Calculated properties

According to MACE-MPA-0 (machine-learned potential), Mg$_{2}$Co$_{3}$Pd$_{3}$C$_{2}$ (P$\bar{4}$m2, tetragonal) has a ΔH$_{f}$ of -0.06 eV/atom.

According to vdW-DF-cx, ordered InGa$_{0.5}$Al$_{0.5}$O$_{3}$ (Cm, monoclinic) (remark: doubtful) has a directional harmonic mean hole mass ⟨1/m$_{h}$*⟩⁻¹ of 2.093 mₑ.

According to DFT-PBE, an isolated sheet of GaSe has a mean in-plane stiffness (2D Young's modulus) of 66.10 N/m.

According to rev-vdW-DF2, Ta2Si4C3Ge3 (P3m1) has a ΔH$_{f}$ of 0.14 eV/atom.